Calculated properties

Ti$_2$AlC MAX phase [P6$_3$/mmc, hexagonal], at 10 GPa
functional: GGA-PBE
calculated E$_g$: 0.00 eV
experimental value: Ti2AlC (MAX phase, P63/mmc) at ambient pressure: band gap = 0 eV (a metal, no gap)

WGeC2 [P3m1], on the lattice of WSiC2
functional: r2SCAN meta-GGA
resistivity–mean free path product in the basal plane: 17.22 10⁻¹⁶ Ω m²
ρλ along the c-axis: 19.46 10⁻¹⁶ Ω m²

rocksalt CaS, -0.75% biaxial strain in the (001) plane
functional: PET-OMAD-S+D3(BJ) (machine-learned potential)
energy relative to the unstrained structure: 1.300 meV per atom
⟨σ$_∥$⟩ (tension positive): -1.329 GPa

2H-SiC, -1.5% biaxial strain in the (10-10) plane
functional: EDIP (force field)
energy relative to the unstrained structure: 7.253 meV per atom
⟨σ$_∥$⟩ (tension positive): -7.615 GPa